| Formula | Symmetry | System | Method | Remark | Result |
|---|---|---|---|---|---|
| Al3Sc | Pm-3m | W migration by the vacancy mechanism, on Al's site, paired with a vacancy of Al | RPBE on r2SCAN geometries | not checked against measurements | binding energy of the solute–vacancy pair (positive values mean binding) 0.13 eV |
| a-SiO2 (4.1 OH/nm²) | - | tricarbonyl(trimethylenemethane)ruthenium adsorbed on a full inhibitor layer of 1,2,4-triazole (bound by triazole + OH* → C2H2N3* + H2O; 3.4 per nm²), slab cell with a surface area of 1.45 nm² | r2SCAN+rVV10 | one patch of a glass that a learned potential made; the slab has a lower form | smallest separation between an H atom of the molecule and an N atom of an inhibitor 2.63 Å; vertical position of the precursor's Ru atom relative to the topmost non-hydrogen atom of the unperturbed layer, positive above 0.8 Å; net Bader charge of the adsorbed molecule -0.01 e |
| AlMe2(OiPr) adsorbed on bare anatase TiO2(101) | - | coverage 0.86 per nm², intact | ωB97M-V//r2SCAN+rVV10 | not checked against measurements; counts from the monomer, though the vapour can be largely dimers | adsorption energy (negative if bound) -2.69 eV |
| molybdenum (111) surface with adsorbed Al(CH3) | - | lateral cell area: 1.2 nm² | optB88-vdW//rev-vdW-DF2 | not checked against measurements | mean formation energy per adsorbate at 10.0 per nm², against Al(s), CH4(g) and H2(g) -0.75 eV; mean formation energy per adsorbate at 10.8 per nm², against Al(s), CH4(g) and H2(g) -0.62 eV |
| the reaction cyclo[C(CC)CHCHCHCHCH]* + O* → cyclo[C(CC)CCHCHCHCH]* + OH* on Ru(10-15) | - | - | optB88-vdW//rev-vdW-DF2 | the same calculation in rev-vdW-DF2 missed its lab check | Ea relative to separately adsorbed reactants 1.55 eV |
| splitting of adsorbed CH into C and H adatoms on Al/Co-terminated CoAl(110) | - | - | optB88-vdW//rev-vdW-DF2 | the same calculation in rev-vdW-DF2 missed its lab check | reaction barrier measured from the adsorbed reactant 0.95 eV |
| H atom adsorbed on the clean Cu(100) surface | - | 0.99 adsorbates per nm² | r2SCAN+rVV10 | - | q_ads (Bader, net) -0.30 e; change in surface work function due to the adsorbate 0.00 eV; absolute value of the Hirshfeld magnetic moment on the adsorbate 0.00 Bohr magnetons |
| gaseous NbO(NH2)3 | - | name: triamidooxoniobium | ωB97M-V without VV10//ωB97X-D3(BJ) | a structure keeps a stray imaginary mode | permanent dipole moment 3.43 D |
| TaAs | I4_1md, #109 | isolated [100] nanowire with a diameter of 0.8 nm, made, wire stoichiometry Ta5As5, 10 atoms in the 1D unit cell | PBEsol + non-self-consistent spin-orbit coupling on rescaled r2SCAN geometries | - | g(EF), electronic density of states per atom at the Fermi level 0.158 states/(eV atom) |
| baddeleyite-type HfO2 | - | Ru interstitial, charge +2, spin 1, about Ci symmetry, nucleus: Hf with 7 O at 2.05 to 2.24 Å and 1 Ru at 2.56 Å, 2.56 Å from the atom with the most spin, mean of 2 alike | PBEsol on HSE06 geometries | hardly checked against measurements for such a metal; the ground state is unsure; the isotropic part lacks core polarization | ¹⁷⁷Hf isotropic hyperfine parameter a_iso -2.74 MHz; dipolar ¹⁷⁷Hf hyperfine coupling constant T (A∥ = a_iso + 2T) 0.25 MHz |
| an isolated pair of neutral Be and Y atoms | - | lowest electronic state found, classical scattering by the repulsive part of the potential, by centre-of-mass energy | scalar-relativistic LDA | not checked against measurements | momentum-transport cross section for collisions at 100 eV 2.32 Å²; momentum-transport cross section for collisions at 300 eV 1.21 Å²; momentum-transport cross section for collisions at 1000 eV 0.520 Å²; momentum-transport cross section for collisions at 3000 eV 0.203 Å² |
| H-covered Ge(110) | - | reaction H* + H* → H2(g) (recombinative desorption) at two bonded surface atoms (Ge-H and Ge-H), 1.36 nm² cell | transition-state theory on rev-vdW-DF2//r2SCAN+rVV10 | r2SCAN+rVV10 missed its lab check on barriers | log10[k(300 °C)/s⁻¹] -4.3; log10[k(400 °C)/s⁻¹] -1.6; log10[k(500 °C)/s⁻¹] 0.4 |
| amorphous In-Ga-Zn oxide (In:Ga:Zn = 1:3:2) | - | Ga atom (bonded to 5 O; to 4 O without the defect; 3.47 Å from the defect) at an O vacancy holding one H (charge -1; as H on metal; the missing O was bonded to 2 In, 1 Ga and 1 Zn; nearest metals In at 2.0 Å, In at 2.2 Å, Ga at 2.2 Å, Zn at 2.3 Å and Ga at 3.5 Å) | HSE06 on r2SCAN geometries | such values missed their lab check; a learned potential made the glass; metals trap two of the electrons, and in HSE06 such forms are almost never as stable as charge +1 | ⁷¹Ga quadrupole coupling C_Q (eQV_zz/h) 4.3 MHz |
| the gas-phase dissociation GaH3(OH2)⁺ → GaH3⁺ (as loosely held pieces) + H2O | - | - | ωB97M-V//ωB97X-D3(BJ) | not checked against measurements | dissociation energy D_0 1.49 eV |
| I-adsorbed Pt(111) (θ = 7.5 I/nm², initially adsorbate-free surface) | - | reaction I(g) → I(surface), A = 0.80 nm² per surface cell | r2SCAN+rVV10 | this method missed its lab check; a rebuilt layer, which a real surface needn't reach; r2SCAN+rVV10's magnetism here may be an artefact | mean ΔE_rxn from zero up to this coverage -2.48 eV |
| the gas-phase ion-pair formation e⁻ + AlCl(NEtMe) → Al(NEtMe)⁺ + Cl⁻ + e⁻ | - | - | PBE0-D3(BJ)//ωB97X-D3(BJ) | not checked against measurements | thermochemical reaction threshold ΔE(0 K) 7.51 eV |